| formula | space group | case | functional | remark | result |
|---|---|---|---|---|---|
| Mo2N (dimolybdenum nitride) | I41/amd | random substitution of nitrogen by chlorine, c = 12.0/100 per lattice site, or 36% relative to N sites only, static ions, directional average | r2SCAN + Kubo-Greenwood on PBEsol geometries | not checked against measurements; the perfect host distorts too; even the perfect host changes shape in PBEsol, so it may not keep this structure; the lattice partly rebuilt itself on relaxing; a cell changed shape, which a film might not allow; not fully relaxed | residual resistivity 159 μΩ cm; residual resistivity per defect concentration 13 μΩ cm per % of sites |
| low-density a-InGaZnO4 model with ρ = 5.24 g·cm⁻³ | - | Ga atom (neighbours O at 1.85, 1.88, 2.02 and 2.09 Å; H at 1.68 Å; nearest metal Zn at 3.13 Å; 1.68 Å from the defect) at an O vacancy holding one H (charge -1; as H on metal; the missing O was bonded to 1 In, 1 Ga and 1 Zn; nearest metals Zn at 1.5 Å, Ga at 1.9 Å, In at 2.2 Å, Zn at 2.7 Å and In at 3.1 Å) | HSE06 on r2SCAN geometries | such values missed their lab check; a learned potential made the glass; metals trap two of the electrons, and in HSE06 such forms are almost never as stable as charge +1; the sign means little, as η is near 1 | quadrupole coupling C_Q of ⁷¹Ga -12.5 MHz; field-gradient asymmetry η 0.93 |
| gas-phase dissociative electron attachment e⁻ + RhCp(C2H4)(CO) → Rh(C2H4)(CO)⁻ + Cp | - | - | ωB97M-V//ωB97X-D3(BJ) | not checked against measurements | thermochemical threshold energy at 0 K 2.13 eV |
| oxygen vacancy in an orthorhombic Hf0.5Zr0.5O2 capacitor with TiN(111) electrodes and 5.6 additional oxygen atoms per nm² | - | in Hf0.5Zr0.5O2 (orthorhombic), d = 8.8 Å from the outer electrode plane at interface 2, bonded neighbors 1 Hf + 2 Zr, 6.3x10^13 cm^-2 | HSE06 | one site in one model; includes a false magnetism of the electrode; not checked against measurements | formation energy at the electrode's Fermi level (against O2 molecules) 6.39 eV; scavenging energy to move this site's O into the electrode (negative if favourable) (between the electrode's inner atoms) 7.48 eV; scavenging energy to move this site's O into the electrode (negative if favourable) (in a vacancy of N that the electrode already has) 1.94 eV; energy to move this site's O to the nearer interface (negative if favourable) 2.55 eV |
| gaseous ZrHCl2 | - | name: dichlorohydridozirconium | ωB97M-V//ωB97X-D3(BJ) | a ground state's spin is unsure | Zr 4d share of the extra electron's orbital in the relaxed anion 95 %; root-mean-square radius of the extra electron's orbital in the relaxed anion 1.5 Å |
| gas-phase dissociative electron attachment e⁻ + ZnEt(iPr) → Zn(iPr)⁻ + C2H5 | - | - | PBE0-D3(BJ)//ωB97X-D3(BJ) | not checked against measurements | thermochemical threshold energy at 0 K 1.86 eV |
| tetragonal PbTiO3 with an oxygen vacancy at a 180° domain wall on the (100) plane | - | a and b locked to those of SrTiO3, defect with q = +2 at (0.5, 0, 0.5) (non-polar parent cell, fractional), A_wall = 65 Å² per defect, flat-wall switching path | r2SCAN on r2SCAN+rVV10 geometries | not checked against measurements | barrier for the same area of wall without the defect 0.331 eV |
| AlP | F-43m | coherent twin boundary on (111), a rotation twin, repeated every 35 Å | r2SCAN | not checked against measurements | theoretical band gap without the fault 1.925 eV |